Crystal; Symmetry; Case; Theory; Remark; Workfunction [eV]
SrAu3Si2; C2/m; (100) surface plane, slab thickness = 21.9 Å; HSE; doubtful; 3.7
Pd5CuGa6; Cmmm; (010) surface plane, slab thickness = 6.5 Å; GGA-PBEsol; -; 4.8
Nb3VTe8; R-3m; two-dimensional crystal, number of layers: 1; LDA+SOC; not the ground state; 4.8
Ni6BSn2; Fm-3m; (111) surface plane, slab thickness = 13.0 Å; r²SCAN+rVV10; -; 4.9
RhPd5; Cmmm; (100) surface plane, slab thickness = 7.7 Å; r²SCAN+D3(BJ)-ATM; -; 5.1
Ta2W3S10; Cm; two-dimensional crystal, number of layers: 1; HSE06+D3(BJ); -; 6.0
CaY3; -; (0001) film, about 11 Å thick ({0001} on the underlying hexagonal axes); DFT-LDA; -; 3.3
Sc4TiN4; I4/m; (100) surface plane, slab thickness = 13.9 Å; r²SCAN; -; 2.3
Hf4FeSi; P4/mcc; (101) surface plane, slab thickness = 4.1 Å; GGA-PBEsol; -; 3.9
Ti4CO; I41md; (110) surface plane, slab thickness = 7.4 Å; HISS; -; 3.1
TaRuAu; I4mm; (100) surface plane, slab thickness = 13.2 Å; DFT-LDA; -; 4.4
GeSbTe3; -; phosphorus incorporated on the antimony sublattice (P_Sb) in a sheet, 1/8 substitution; GGA-PBEsol; -; 4.8
CuAl5; Pmmm; (110) surface plane, slab thickness = 11.2 Å; mBEEF; -; 4.2
Au2Cu8Ge; C2/m; (100) surface plane, slab thickness = 12.6 Å; HSE; -; 4.7
HfNb6Mo2; -; (001) film, about 9 Å thick (on the ordered crystal's own axes), with Ta for the outermost Nb; r²SCAN; -; 3.7
NbMoPt4; Pmmm; (110) surface, 6.8 Å film; r²SCAN; -; 5.0
Cu3Si2; R-3m; (10-11) surface plane, slab thickness = 9.3 Å; r²SCAN; -; 4.6
Y3C; R-3m; (11-20) surface plane, slab thickness = 3.5 Å; HSE; -; 2.5
Ti3C2O; C2/m; (010) surface plane, slab thickness = 9.1 Å; HISS; -; 3.0
CoCuSn2; P-6m2; (11-20) surface plane, slab thickness = 8.0 Å; HSE; doubtful; 4.6
Sc2Ni2Zn; -; (010) thin film, ~8 Å thick, indexed on the ordered crystal's axes, outermost Ni replaced by Ir; HSE; -; 3.8
V4Cr; R-3m; (10-11) surface plane, slab thickness = 13.8 Å; r²SCAN; -; 3.7
Y6SbTe3S2; C2/m; (010) surface plane, slab thickness = 12.3 Å; r²SCAN+rVV10; -; 2.9
Sc4PdAg3; P4/mmm; (110) surface plane, slab thickness = 4.7 Å; r²SCAN; -; 3.5